1. La2InGa(110) slab (space group Fm-3m, no. 225), 10.8 Å thick: rev-vdW-DF2 DOS within ~0.2 eV of E_F 0.796 states/eV per atom
2. MnPt3O6 (space group Cmmm, no. 65), neutral O vacancy (3-fold site), 30-atom simulation cell: r2SCAN meta-GGA (remark: not the ground state) mean radial shift ⟨Δr⟩ of the defect's first neighbours (negative if inward) -0.178 angstrom, maximum host-atom displacement 0.270 angstrom
3. Na2LiTlCl6 (space group R3), neutral Na-on-Tl antisite, 40-atom cell, from the pure elements: r2SCAN+D3(BJ)-ATM (remark: doubtful: it includes the strain energy of another functional's geometry) defect formation enthalpy ΔH_f 1.4 eV
4. Ag3AsSe4(100) slab (space group Pmn21, no. 31), 11.9 Å thick: HSE06 hybrid DFT electron affinity (EA) 3.8 eV
5. La2Ni4P3(100) slab (space group I-4m2, no. 119), 3.9 Å thick: MACE-MPA-0 (machine-learned potential) surface energy per unit area 1.3 J m-2
6. Cr2TeO6, (001)-oriented film, about 9 Å thick, with selenium in place of the outermost oxygen: PBEsol+DMFT max. long-lived d moment (PM state) 3.263 μB, largest instantaneous d-shell magnetic moment 3.455 μB
7. NbS2H (space group R3m, no. 160): HSE06+D3 atomic volume 15 Å³ per atom
8. TaMo(100) slab (space group P4/nmm, no. 129), 8.0 Å thick: r2SCAN meta-GGA work function φ 3.9 eV
9. Fe3AlSi2(110) slab (space group P4/mmm, no. 123), 5.8 Å thick: r2SCAN meta-GGA (remark: doubtful) work function φ 4.8 eV
10. 6R-TaSe2 (space group R3m), Bi substituting for Se (site 1 of 4), 1 in 16: r2SCAN meta-GGA (remark: doubtful: the cells may differ in a second way, such as a distortion that only some of them made, so their differences needn't come from the stated change) DOS within ~0.4 eV of E_F 0.518 states/eV per atom
11. Mg3ZnO4 (space group C2/c, no. 15), substitutional In on the Mg site (site 2 of 2), 1 of 12 replaced: PET-OMat-S (machine-learned potential) substitutional energy 4.9 eV
12. Sr2Sc2Ag2Te3Se3 (space group Amm2, no. 38): HSE06 hybrid DFT median energy of optical excitations 4.888 eV
13. Cs4PdPtTe4 (space group C2/m, no. 12): TM harmonic average of the effective mass of holes over crystal directions 1.229 m_0, mixing energy relative to Cs2PdTe2 and Cs2PtTe2 in the Immm structure 1.652 meV atom⁻¹
14. CsLiI2 (space group P4/nmm, no. 129): HSE06 hybrid DFT formation energy from the elements -1.6 eV atom⁻¹
15. Hf3SiO8 (space group Immm, no. 71): r2SCAN meta-GGA incompressibility 240 GPa
16. CsLaTe2 (space group R-3m, no. 166), substitutional S on the Te site, 1 of 14 replaced: DFT-LDA (remark: doubtful: it includes the strain energy of another functional's geometry) substitutional energy -0.8 eV
17. HfZrSbAs(11-20) slab (space group P-6m2, no. 187), 7.7 Å thick: r2SCAN meta-GGA surface energy per unit area 1.5 J m-2
18. MgHg2Zn2Se5(100) slab (space group I-4m2, no. 119), 6.2 Å thick: HISS calculated band gap E_g 2.3 eV
19. TaNi3 (space group P63/mmc, no. 194): MACE-MPA-0 (machine-learned potential) formation energy from the elements -0.4 eV atom⁻¹
20. Cd4Zn3S4Se3 (space group R3m, no. 160), substitutional P on the S site (site 3 of 4), 1 of 12 replaced: HSE06 hybrid DFT (remark: doubtful) calculated largest energy gap near the Fermi level 1.703 eV, net spin magnetic moment per cell 0.000 μB, maximum spin magnetic moment on a single atom 0.000 μB
21. BaSb (space group P-62m), neutral Sb vacancy (site 1 of 2), 36-atom cell, Ba-rich: DFT (PBEsol) (remark: doubtful) defect formation enthalpy ΔH_f -0.6 eV
22. MgMn2P2O8F2 (space group P1, no. 1): LAK maximum spin magnetic moment on a single atom 3.749 μB
23. Mg2ZnCoF8 (space group P-1): r2SCAN+rVV10 magnetization M 0.2 μB per atom
24. CdHg3ZnSe5 (space group Imm2, no. 44), substitutional Cl on the Se site (site 4 of 5), 1 of 15 replaced: r2SCAN meta-GGA lattice parameter a 4.293 angstrom, b lattice parameter 4.282 angstrom, lattice constant c 30.89 angstrom, average bond length at the dopant site (4 nearest neighbors) 2.914 angstrom, ΔV_atom/V_atom 1.690 %